With DFT (PBEsol), we obtain for Al<sub>3</sub>YN<sub>4</sub> in R3m, rhombohedral a lowest ω<sub>opt</sub>(Γ) (< 0 if imaginary) of 44.53 cm^-1, a ⟨ε<sub>∞</sub>⟩ of 5.859, an orientationally averaged refractive index in the long-wavelength limit of 2.421 and a birefringence (n<sub>e</sub> − n<sub>o</sub>) of -0.145.
With DFT (PBEsol), we obtain for LaBaSi<sub>2</sub>Ge<sub>2</sub> in P-3m1, trigonal (lattice fixed to that of BaLaAl<sub>2</sub>Ge<sub>2</sub>) an ab-plane electron-phonon resistivity at room temperature of 46.95 μΩ·cm, a phonon-limited electrical resistivity ρ<sub>c</sub> at room temperature of 119.3 μΩ·cm, a λ<sub>e</sub>-ph of 1.184 and a mean free path of electrons at room temperature of 2.794 nm.